Calculations on Ba6AuGa2N (P21/c) with r2SCAN yield a modulus of the Ga atomic spin moment with SO coupling of 0.44 μ_B and a total spin mag. moment incl. SO coupling of 2.00 μB per formula unit.
With r²SCAN+U+rVV10, we obtain for Tl<sub>3</sub>Fe<sub>2</sub>Cl<sub>8</sub> (No. 2) a modulus of the Fe atomic spin moment with SO coupling of 3.71 μ_B and a total spin mag. moment incl. SO coupling of 9.00 μB per formula unit.
With r²SCAN+U, we obtain for trigonal BiCrUO6 (P-31c) a modulus of the Cr atomic spin moment with SO coupling of 2.39 μ_B.
Calculations on Pu2O2Cl (P-3m1) with r2SCAN yield a modulus of the Pu atomic spin moment with SO coupling of 4.37 μ_B.
Calculations on NaLiPuCl<sub>5</sub> (No. 15) with r²SCAN+U yield a modulus of the Pu atomic spin moment with SO coupling of 4.56 μ_B and a total spin mag. moment incl. SO coupling of 4.86 μB per formula unit.
With r2SCAN, we obtain for V<sub>6</sub>Ru<sub>5</sub>Pt (No. 65) a modulus of the Ru atomic spin moment with SO coupling of 0.25 μ_B, a modulus of the Pt atomic spin moment with SO coupling of 0.28 μ_B and a total spin mag. moment incl. SO coupling of 7.10 μB per formula unit.
Calculations on Rb<sub>2</sub>NpBr<sub>4</sub>F<sub>2</sub> (No. 12) with r²SCAN+U yield a modulus of the Np atomic spin moment with SO coupling of 2.40 μ_B and a total spin mag. moment incl. SO coupling of 2.87 μB per formula unit.
With r²SCAN+U+rVV10, we obtain for KNiIrBr<sub>6</sub> (No. 149) a modulus of the Ni atomic spin moment with SO coupling of 1.63 μ_B and a total spin mag. moment incl. SO coupling of 2.00 μB per formula unit.